First-principles data

r²SCAN+rVV10 run on In3AlN4 (Cm) finished: magnetic moment = 0.00 μB per atom
r²SCANh run on KCuS (No. 62) finished: calculated least direct gap = 2.70 eV, density = 2.53 g/cm³, energy above competing phases = -27 meV/atom